Simulation summary

Crystal & Symmetry & Case & Method & Remark & Computed energy gap [eV] & experimental value \\
\hline
defect chalcopyrite ZnGa2Te4 & I-4 & - & an optimally tuned hybrid with spin-orbit coupling & - & 1.77 & band gap = 1.35 eV (defect chalcopyrite, 298 K, structure uncertain) \\
chalcopyrite lithium gallium ditelluride & I$\bar{4}$2d, No. 122 & - & G0W0 with spin-orbit coupling & - & 2.71 & band gap = 2.31 eV (chalcopyrite) \\
Cu$_2$GeMgSe$_4$ & Pmn2$_1$, No. 31 & - & DD-RSH-CAM with spin-orbit coupling & - & 1.80 & - \\
Ga$_2$N$_2$Sr & R$\bar{3}$m, No. 166 & - & DFT-r2SCAN & - & 1.19 & - \\
In4SnS4 & Pa-3 & - & DFT-HSE06 & - & 2.09 & - \\
chalcopyrite As$_2$MgSn & I$\bar{4}$2d, No. 122 & start: r²SCAN & GW (G₀W₀@r2SCAN) & - & 1.49 & - \\
Ag$_2$AlGaO$_4$ & P$\bar{3}$m1, No. 164 & - & DFT-HSE06 & - & 2.42 & - \\
indium(II) oxide (InO) & I4/mmm, No. 139 & - & HSEsol & - & 1.74 & - \\
HgMgP$_4$Sn$_2$ & I$\bar{4}$, No. 82 & - & DFT-HSE06 & - & 1.35 & - \\
neodymium dititanate pyrochlore & - & - & DFT-HSE06 & 4f levels left out & 4.47 & - \\
rock-salt strontium sulphide & Fm$\bar{3}$m, No. 225 & - & DFT-HSE06 & - & 3.47 & band gap = 4.3 eV (rock salt, indirect) \\
Ca$_2$CdHgSe$_4$ & I$\bar{4}$2m, No. 121 & - & DFT-HSE06 & - & 2.09 & - \\